DFT (r2SCAN) gives NiIrSn2 (P-3m1, #164) a spectral reflectance R(λ) at 450 nm of 47 %, a spectral reflectance R(λ) at 550 nm of 54 %, a spectral reflectance R(λ) at 633 nm of 58 % and a spectral reflectance R(λ) at 650 nm of 58 %.
DFT (r2SCAN) predicts that LaPd2Al2 (I4/mmm, #139) has a real permittivity ε′ at 633 nm of -11 and an ε″(633 nm) of 11.
DFT (r2SCAN) predicts that HfCr2Pt9 (P4/mmm, #123) has a magnetic moment on the chromium atom of 3.17 μB.
r2SCAN+U predicts that Mg2VO2(BO3) (Pbam) has a B/G ratio of 1.79, a longitudinal sound velocity of 8.96 km s⁻¹, a S-wave velocity VS of 5.07 km s⁻¹, a mean acoustic wave velocity of 5.64 km s⁻¹, a ΘD of 793 K and a κL,min of 2.4 W m⁻¹ K⁻¹.
DFT (r2SCAN) gives ZnRhPuO6 (P-31c) a spacing between the uppermost valence band and the next one of like spin of 0.00 eV.
DFT (r2SCAN) predicts that Sc2MnAlC (P4/mmm, #123) has a formation enthalpy of -0.54 eV per atom.
DFT (r2SCAN) gives CuGaRhS4 (P4_122, #91) an elastic tensor component C11 of 148 GPa, an elastic tensor component C12 of 83.1 GPa, an elastic tensor component C13 of 79.9 GPa, an elastic tensor component C33 of 148 GPa, an elastic tensor component C44 of 36.9 GPa and an elastic tensor component C66 of 31.7 GPa.
DFT (r2SCAN) gives Cs2CdThO4 (P2/m, #10) a calculated smallest direct band-gap energy Eg,dir of 3.14 eV and a calculated Eg^SOC of 2.69 eV.
DFT (r2SCAN) gives NiTi3S6 (P-31c) a ⟨μ_spin(Ni)⟩ including induced moments of 0.73 μB.
DFT (r2SCAN) predicts that Na2LaPuO6 (P2_1/c, #14) has a hull distance of 33 meV atom⁻¹, an E_coh of 5.27 eV per atom, a ρ_calc of 6.05 g/cm3 and a formation energy with SOC of -2.704 eV per atom.
DFT (r2SCAN) predicts that rhombohedral BaTiO3 (R3m) has a Ba 5p electron count per atom (filled states) of 5.9, an occupied Ba 5p band center relative to the valence band maximum of -10.04 eV, a Ti 3d electron count per atom (filled states) of 2.0, an occupied Ti 3d band center relative to the valence band maximum of -2.80 eV, an O 2p electron count per atom (filled states) of 5.1 and an occupied O 2p band center relative to the valence band maximum of -1.95 eV.
r2SCAN+U predicts that NiPdAlF6 (C2/c) has an electron effective mass me* at 21° to [101] of 3.5 m_0.
r2SCAN+SOC predicts that Rb2Ti(IO3)6 (R-3) has a r2SCAN gap with SOC of 3.01 eV.
DFT (r2SCAN) gives Cu3PdO6 (P2/m) a net magnetization of 0.24 μB per atom.
DFT (r2SCAN) predicts that NiPt3Al4 (R3) has an elastic tensor component C15 of -0.3 GPa.
DFT (r2SCAN) gives TiPdPtCu (F-43m) a volume of 14.3 Å^3/atom.